Calculated properties

Within r²SCAN, NiAu₈ [I4/mmm] is found to have an electronic density of states near the Fermi level (within about 0.2 eV) of 0.374 states/eV per atom. Within PBEsol+DMFT, ordered Zr₀.₅Ti₀.₅Se₂ [P2/m] (uniaxial [010] strain of -3%, laterally clamped) is found to have a calculated bandgap energy of 0.0 eV.